Simulation summary

| formula | symmetry | system | expt. | method | result |
|---|---|---|---|---|---|
| ordered Ge₀.₁₂₅Si₀.₈₇₅C | P3m1 | - | - | PET-OMAD-S (machine-learned potential) | lowest Γ-point phonon frequency excluding acoustic modes (imaginary reported as negative) 92.68 1/cm |
| Mg₂ZrSiO₆ | R3 | - | - | MACE-MPA-0 (machine-learned potential) | lowest Γ-point phonon frequency excluding acoustic modes (imaginary reported as negative) 193.3 1/cm |
| Ta₂WN₃ (tantalum tungsten nitride) | P6̄ | - | - | MACE-MPA-0 (machine-learned potential) | lowest Γ-point phonon frequency excluding acoustic modes (imaginary reported as negative) 34.85 1/cm |
| NbW | Cmmm | +1.5% uniaxial strain along [010], other dimensions held | - | DFT-PBEsol | lowest Γ-point phonon frequency excluding acoustic modes (imaginary reported as negative) 169.3 1/cm |
| Ga₂AlPAs₂ | I4̄m2 | biaxially strained by -1.2% in the (100) plane | - | DFT-PBEsol | lowest Γ-point phonon frequency excluding acoustic modes (imaginary reported as negative) 77.27 1/cm |
| BaZnF4 | Cmc21 | -0.5% uniaxial strain along [100] | unstrained BaZnF4 (Cmc21): refractive index 1.524 (at 530 nm, greatest principal value) | DFT-r2SCAN | lowest Γ-point phonon frequency excluding acoustic modes (imaginary reported as negative) 52.85 1/cm; mean clamped-ion dielectric constant 2.406; n∞ (orientational average) 1.551 |
| ScTaCl₈ (scandium tantalum chloride) | P2 | - | - | PBE+D3(BJ) | lowest Γ-point phonon frequency excluding acoustic modes (imaginary reported as negative) 42.50 1/cm; mean clamped-ion dielectric constant 3.527 |
| LaYAl₂O₆ (lanthanum yttrium aluminum oxide) | Imm2 | - | - | DFT-PBE | lowest Γ-point phonon frequency excluding acoustic modes (imaginary reported as negative) 17.91 1/cm |
| GeTiO3 | Pm-3m | - | - | DFT-PBE | lowest Γ-point phonon frequency excluding acoustic modes (imaginary reported as negative) -239.9 1/cm |
| PbVGe₂ (lead vanadium germanide) | P4/mmm | - | - | PET-OMat-S (machine-learned potential) | lowest Γ-point phonon frequency excluding acoustic modes (imaginary reported as negative) -50.06 1/cm |
| ordered LiCa₀.₅Sr₀.₅H₃ | P4/mmm | - | - | PET-OMat-S (machine-learned potential) | lowest Γ-point phonon frequency excluding acoustic modes (imaginary reported as negative) 89.44 1/cm |
| RhAl₃ intermetallic | Pm3̄m | - | - | rev-vdW-DF2 | lowest Γ-point phonon frequency excluding acoustic modes (imaginary reported as negative) 118.6 1/cm |